stannite Cu2ZnSiTe4 in I-42m by r2SCAN+rVV10 → thermal pressure coefficient along the a axis at 300 K 1.6 MPa/K, b-axis thermal pressure coefficient at 300 K 1.6 MPa/K, ∂P_c/∂T at constant strain at 300 K 1.7 MPa/K
TiS (titanium(II) sulfide) in P-6m2 by r2SCAN → thermal pressure coefficient along the a axis at 300 K 3.5 MPa/K, b-axis thermal pressure coefficient at 300 K 3.5 MPa/K, ∂P_c/∂T at constant strain at 300 K 4.2 MPa/K
LaPtGe in I41md by r2SCAN → thermal pressure coefficient along the a axis at 300 K 3.0 MPa/K, b-axis thermal pressure coefficient at 300 K 3.0 MPa/K, ∂P_c/∂T at constant strain at 300 K 3.0 MPa/K
CoSn in P6/mmm by r2SCAN → thermal pressure coefficient along the a axis at 300 K 3.6 MPa/K, b-axis thermal pressure coefficient at 300 K 3.6 MPa/K, ∂P_c/∂T at constant strain at 300 K 3.4 MPa/K
SrAu3In3 in Pmmn by r2SCAN → thermal pressure coefficient along the a axis at 300 K 4.2 MPa/K, b-axis thermal pressure coefficient at 300 K 3.8 MPa/K, ∂P_c/∂T at constant strain at 300 K 3.6 MPa/K
YPt2B in P6_222 by r2SCAN → thermal pressure coefficient along the a axis at 300 K 4.1 MPa/K, b-axis thermal pressure coefficient at 300 K 4.1 MPa/K, ∂P_c/∂T at constant strain at 300 K 3.3 MPa/K
CdIn2SnAs4 in I-42m by r2SCAN+rVV10 → thermal pressure coefficient along the a axis at 300 K 0.86 MPa/K, b-axis thermal pressure coefficient at 300 K 0.86 MPa/K, ∂P_c/∂T at constant strain at 300 K 0.85 MPa/K
wurtzite indium(III) arsenide by r2SCAN+rVV10 → thermal pressure coefficient along the a axis at 300 K 0.86 MPa/K, b-axis thermal pressure coefficient at 300 K 0.86 MPa/K, ∂P_c/∂T at constant strain at 300 K 0.92 MPa/K
InGaN2 in I-42d by r2SCAN → thermal pressure coefficient along the a axis at 300 K 1.9 MPa/K, b-axis thermal pressure coefficient at 300 K 1.9 MPa/K, ∂P_c/∂T at constant strain at 300 K 1.9 MPa/K
CaC2O2N2 in R3c by r2SCAN → thermal pressure coefficient along the a axis at 300 K 1.8 MPa/K, b-axis thermal pressure coefficient at 300 K 1.8 MPa/K, ∂P_c/∂T at constant strain at 300 K 2.9 MPa/K
L10 iron palladium in P4/mmm by r2SCAN → thermal pressure coefficient along the a axis at 300 K 8.5 MPa/K, b-axis thermal pressure coefficient at 300 K 8.5 MPa/K, ∂P_c/∂T at constant strain at 300 K 4.9 MPa/K
LaRhIn in P-62m by r2SCAN → thermal pressure coefficient along the a axis at 300 K 3.8 MPa/K, b-axis thermal pressure coefficient at 300 K 3.8 MPa/K, ∂P_c/∂T at constant strain at 300 K 3.8 MPa/K
hexagonal tungsten bronze-type aluminium fluoride by r2SCAN → thermal pressure coefficient along the a axis at 300 K 1.4 MPa/K, b-axis thermal pressure coefficient at 300 K 1.6 MPa/K, ∂P_c/∂T at constant strain at 300 K 1.8 MPa/K
TaPd in P4/nmm by r2SCAN → thermal pressure coefficient along the a axis at 300 K 4.7 MPa/K, b-axis thermal pressure coefficient at 300 K 4.7 MPa/K, ∂P_c/∂T at constant strain at 300 K 4.9 MPa/K
ZrNi2Al5 in I4/mmm by r2SCAN → thermal pressure coefficient along the a axis at 300 K 4.2 MPa/K, b-axis thermal pressure coefficient at 300 K 4.2 MPa/K, ∂P_c/∂T at constant strain at 300 K 3.8 MPa/K
CaN2 (calcium diazenide) in I4/mmm by r2SCAN → thermal pressure coefficient along the a axis at 300 K 4.6 MPa/K, b-axis thermal pressure coefficient at 300 K 4.6 MPa/K, ∂P_c/∂T at constant strain at 300 K 4.7 MPa/K
Ta7Fe6 in R-3m by r2SCAN → thermal pressure coefficient along the a axis at 300 K 4.0 MPa/K, b-axis thermal pressure coefficient at 300 K 4.0 MPa/K, ∂P_c/∂T at constant strain at 300 K 2.9 MPa/K
MgPtSi in Pnma by r2SCAN → thermal pressure coefficient along the a axis at 300 K 5.0 MPa/K, b-axis thermal pressure coefficient at 300 K 5.6 MPa/K, ∂P_c/∂T at constant strain at 300 K 4.1 MPa/K
LaIrIn5 in P4/mmm by r2SCAN → thermal pressure coefficient along the a axis at 300 K 2.9 MPa/K, b-axis thermal pressure coefficient at 300 K 2.9 MPa/K, ∂P_c/∂T at constant strain at 300 K 2.8 MPa/K
β-strontium aluminate in P6_3 by r2SCAN → thermal pressure coefficient along the a axis at 300 K 1.4 MPa/K, b-axis thermal pressure coefficient at 300 K 1.4 MPa/K, ∂P_c/∂T at constant strain at 300 K 1.4 MPa/K
Zr3GeO8 in I-42m by r2SCAN → thermal pressure coefficient along the a axis at 300 K 4.0 MPa/K, b-axis thermal pressure coefficient at 300 K 4.0 MPa/K, ∂P_c/∂T at constant strain at 300 K 4.1 MPa/K
Cu2ScO4 in I4_1/a by r2SCAN → thermal pressure coefficient along the a axis at 300 K 4.1 MPa/K, b-axis thermal pressure coefficient at 300 K 4.1 MPa/K, ∂P_c/∂T at constant strain at 300 K 4.6 MPa/K
kawazulite (Bi2Te2Se) by r2SCAN+rVV10 → thermal pressure coefficient along the a axis at 300 K 1.5 MPa/K, b-axis thermal pressure coefficient at 300 K 1.5 MPa/K, ∂P_c/∂T at constant strain at 300 K 0.89 MPa/K
Föppl-structure lithium peroxide by r2SCAN → thermal pressure coefficient along the a axis at 300 K 6.5 MPa/K, b-axis thermal pressure coefficient at 300 K 6.5 MPa/K, ∂P_c/∂T at constant strain at 300 K 4.9 MPa/K
Ti5Si4 in Pnma by r2SCAN → thermal pressure coefficient along the a axis at 300 K 3.5 MPa/K, b-axis thermal pressure coefficient at 300 K 3.6 MPa/K, ∂P_c/∂T at constant strain at 300 K 3.6 MPa/K
LiTaO2 in P63/mmc by r2SCAN → thermal pressure coefficient along the a axis at 300 K 5.3 MPa/K, b-axis thermal pressure coefficient at 300 K 5.3 MPa/K, ∂P_c/∂T at constant strain at 300 K 5.3 MPa/K
forsterite (magnesium orthosilicate) by r2SCAN → thermal pressure coefficient along the a axis at 300 K 3.2 MPa/K, b-axis thermal pressure coefficient at 300 K 3.6 MPa/K, ∂P_c/∂T at constant strain at 300 K 3.7 MPa/K
orthorhombic-I hafnia in Pbca by r2SCAN → thermal pressure coefficient along the a axis at 300 K 4.0 MPa/K, b-axis thermal pressure coefficient at 300 K 4.0 MPa/K, ∂P_c/∂T at constant strain at 300 K 4.2 MPa/K
TiTaC2 in P4/mmm by r2SCAN → thermal pressure coefficient along the a axis at 300 K 5.1 MPa/K, b-axis thermal pressure coefficient at 300 K 5.1 MPa/K, ∂P_c/∂T at constant strain at 300 K 5.1 MPa/K
NbGe2 (niobium digermanide) in P6_222 by r2SCAN → thermal pressure coefficient along the a axis at 300 K 4.2 MPa/K, b-axis thermal pressure coefficient at 300 K 4.2 MPa/K, ∂P_c/∂T at constant strain at 300 K 4.9 MPa/K